Crystal; Symmetry; Theory; net spin moment [μB/atom]
Ge₃SiO₈; P3₂21; r²SCAN; 0.0
BeRh₂O₄; Fd3̄m; r²SCAN; 0.0
La₄PtGa₁₂; Im3̄m; r²SCAN; 0.0
Zn₂AuInSn₂Te₈; C2/m; r2SCAN+rVV10; 0.0
YZr₂N₃; P4/nmm; r²SCAN; 0.0
ScNb₃N₃; Pm3̄m; r²SCAN; 0.0
Ti₅Pb₃; Cmcm; r²SCAN; 0.0
NaTaWSi₄O₁₄; Pc; r²SCAN; 0.0